Computed values

- gaseous CoCp(NCMe)⁺, quartet, rearranged, cation of: (acetonitrile)(cyclopentadienyl)cobalt: ωB97X-D3(BJ) Co-C distance (min.) 2.124 angstrom, interatomic distance d(Co-N) 1.961 angstrom